First-principles data

According to DFT-r2SCAN, NaCdSbS₃ (C2/c) has a S 3p-band center vs. VBM (occupied states) of -2.21 eV.